initially bare GaAs(110), then modified (added Cl: 5.9 per nm²), recoil ejection of GaCl from the surface, kick along the outward normal to the group GaCl as a whole, which has 2 Ga-As and 1 Ga-Cl bonds to the surface and whose Ga lies 1.95 Å below the highest atom, 1.35 nm² cell at 0 K / r2SCAN meta-GGA / mean Ga–As anchoring bond length, pre-kick: 2.51 Å / r(Ga–Cl) of the bond to the substrate prior to the kick: 2.37 Å / initial Ga-Cl bond length within the group: 2.15 Å / total Bader charge of the group before recoil: 0.52 e / Bader effective charge of the struck gallium atom before momentum transfer: 1.08 e / mean partial charge from Bader analysis on the arsenic attached to it before momentum transfer: -0.25 e